Simulation summary

GeNb2 [No. 140] / r²SCAN / elastic constant C11: 300 GPa / elastic constant C12: 137 GPa / elastic constant C13: 139 GPa / elastic constant C33: 269 GPa / elastic constant C44: 109 GPa / elastic constant C66: 112 GPa
Au3Ca2Zn6 [No. 189] / r²SCAN / R at λ = 450 nm: 73 % / R at λ = 550 nm: 75 % / R at λ = 633 nm: 76 % / R at λ = 650 nm: 76 %
Mg2O8Ta2Ti [No. 15] / r2SCAN+U / effective mass of holes in the b direction: 9.8 m₀ / hole effective mass along [001]: 10 m₀
O4Rb4Th [No. 12] / r2SCAN shifted to the HSE06 gap / refractive index n (λ → ∞): 1.79 / clamped-ion dielectric permittivity ε(∞): 3.19 / index of refraction at 589 nm: 1.85 / optical birefringence (λ → ∞): 0.031 / Δn at 589 nm: 0.040 / E_onset (direct absorption, α = 1/μm): 2.70 eV
CCo2GaY [No. 63] / r²SCAN / ωp: 2.83 eV / RMS Fermi velocity: 2.81 ×10⁵ m/s / ρλ: 18.7 ×10⁻¹⁶ Ω m² / lowest plasma frequency ωp: 2.36 eV / largest principal value of ωp: 3.09 eV / ρ0λ along the best axis: 15.1 ×10⁻¹⁶ Ω m²
DyHoMgS4 [No. 74] / r²SCAN (remark: 4f levels left out) / energy above the ground-state hull: 8 meV per atom / crystal density: 4.65 g cm⁻³
Ag2BaBiS4 [No. 121] / r2SCAN+rVV10 / ε2^inter(0.5 eV): 8.0 / ε2^inter(0.75 eV): 7.9 / ε2^inter(1 eV): 4.1 / ε2^inter(1.25 eV): 0.98 / ε2^inter(1.5 eV): 0.47 / ε2^inter(2 eV): 2.2
Cd3Na4Se5 [No. 62] / r2SCAN+rVV10 shifted to the HSE06 gap / refractive index n (λ → ∞): 2.32 / clamped-ion dielectric permittivity ε(∞): 5.37 / index of refraction at 589 nm: 2.60 / optical birefringence (λ → ∞): 0.020 / Δn at 589 nm: 0.034 / E_onset (direct absorption, α = 1/μm): 2.07 eV